Computed values

formula  symmetry  method  remark  magnetization M [μ_B/atom]
rhombohedral CaSiB2O6  R-3  r²SCAN  -  0.00
cubic MgSc3C  Pm-3m  DFT-LDA  the magnetic order is undecided  0.13
tetragonal Cu4KSe3  P4/mmm  r²SCAN  -  0.00
triclinic CuPbTlSiO4  P-1  r²SCAN+U  -  0.00
monoclinic GeSbTe3  Pc  HSE  -  0.00
rhombohedral HgMg13Si7  R3  r²SCAN  -  0.00
hexagonal AlHfMg2B8  P6/mmm  r²SCAN  -  0.00
tetragonal Fe3Ho2Si5  P4/mnc  r²SCAN  4f moments left out; the magnetic order is undecided  0.00
ZnGeAs2  P-42c  HSE  -  0.00
hexagonal SnF3  P6/mmm  r²SCAN+rVV10  -  0.00
hexagonal ErHPo  P-6m2  r²SCAN  4f moments left out  0.00
Pd16S7  I-43m  r²SCAN  -  0.00
rhombohedral ScAgSe2  R-3m  r²SCAN+rVV10  -  0.00
Os2TaAl  Fm-3m  r²SCAN+rVV10  -  0.00
orthorhombic TaTiO4  Cmmm  r²SCAN  -  0.15
orthorhombic Sn2ZrO6  Pnnm  r²SCAN  -  0.00
WSiC2  P63mc  r²SCAN  -  0.00
rhombohedral Mn3Ni5O12  R-3  r²SCAN+U  -  0.05
tetragonal RhMn2O6  P42/mnm  r²SCAN+U  -  0.00
pyrite-type OsSe2  -  r²SCAN  -  0.00
triclinic Hg4K3RbSb4Te10Se2  P1  r²SCAN  -  0.00
In2SnO5  Cmcm  HSE  -  0.00
Hf5TiN5  C2/m  r²SCAN  -  0.00
monoclinic ordered CdSe1.5S0.5  Pc  r²SCAN+rVV10  -  0.00
rock-salt VH  Fm-3m  r²SCAN  -  0.00
monoclinic BeGeSe3  Cc  r²SCAN  -  0.00
cinnabar (HgS)  P3221  r²SCAN+rVV10  -  0.00
Mg3Pt3Ge4  Im-3m  r²SCAN  -  0.00
tetragonal GaY4Se3  I4/mmm  r²SCAN  -  0.00
cubic AuNa  Fm-3m  HSE  -  0.00
tetragonal Pt2IrLaSi  P4mm  r²SCAN  -  0.00
monoclinic Te3O7  C2/c  HSE06+D3  -  0.00